crystal; symmetry; system; functional; remark; result
wurtzite AlN; P63mc; Ge on Al's site next to interstitial H, charge +1, spin 1/2, about Cs symmetry, nucleus: N with 4 Al at 1.89 to 1.93 Å and 1 H at 2.10 Å, 2.1 Å from the atom with the most spin; PBEsol on HSE06 geometries; this charge is never the stable one; "¹⁴N isotropic hyperfine coupling constant 11.8 MHz; dipolar hyperfine coupling T of ¹⁴N (A∥ = A_iso + 2T) 3.64 MHz; e²Qq/h (¹⁴N) 0.25 MHz; ∫(ρ↑ − ρ↓) dV over the atom's Voronoi cell 0.069 electrons"
gallium(III) nitride; -; nearest-neighbor Sc_{Ga}–v_{Ga} pair, charge -1, spin 1, about Cs symmetry, nucleus: N with 2 Ga at 1.85 Å and 1 Sc at 1.97 Å, 3.4 Å from the atom with the most spin; HSE06; -; "¹⁴N isotropic hyperfine coupling constant 4.07 MHz; dipolar hyperfine coupling T of ¹⁴N (A∥ = A_iso + 2T) 1.81 MHz; e²Qq/h (¹⁴N) 1.81 MHz; η 0.80; ∫(ρ↑ − ρ↓) dV over the atom's Voronoi cell 0.075 electrons; integrated s spin density inside the atomic PAW sphere 0.004 electrons"
beta-silicon nitride; P6_3/m; Ag_{i}, charge -2, spin 1/2, about Cs symmetry, nucleus: N with 4 Si at 1.75 to 1.93 Å, 1.92 Å from the atom with the most spin; HSE06; this charge is never the stable one; "¹⁴N isotropic hyperfine coupling constant 7.12 MHz; dipolar hyperfine coupling T of ¹⁴N (A∥ = A_iso + 2T) 4.41 MHz; e²Qq/h (¹⁴N) -1.15 MHz; η 0.62; ∫(ρ↑ − ρ↓) dV over the atom's Voronoi cell 0.086 electrons; integrated s spin density inside the atomic PAW sphere 0.003 electrons"
BN; F-43m; Mn on B's site, charge 0, spin 2, about D2d symmetry, nucleus: N with 4 B at 1.54 to 1.57 Å, 3.99 Å from the atom with the most spin, mean of 4 alike; DD-PBE0 on HSE06 geometries; the ground state is unsure; "¹⁴N isotropic hyperfine coupling constant 1.08 MHz; dipolar hyperfine coupling T of ¹⁴N (A∥ = A_iso + 2T) 0.19 MHz; e²Qq/h (¹⁴N) -0.46 MHz; ∫(ρ↑ − ρ↓) dV over the atom's Voronoi cell 0.009 electrons"